ωB97X-D3(BJ) predicts that the gas-phase reaction HfCpCl3 + SiF(OSiH3)3 → HfCl3F + Si(OSiH3)3(cyclo[CHCHCHCHCH]) (second reactant: a molecular model of a fluoride; surface modeled: silica) has a d(Hf–F) of the new bond in the first product of 1.89 Å, a first-product Mayer bond order for the newly created Hf–F bond of 1.05, a first product's Hirshfeld charge on hafnium of 0.76 e, a new Si–C bond length in the second product of 1.87 Å, a Si-C Mayer BO (bond formed, product 2) of 0.98 and a reaction-site Si charge in product 2 (Hirshfeld partitioning) of 0.56 e.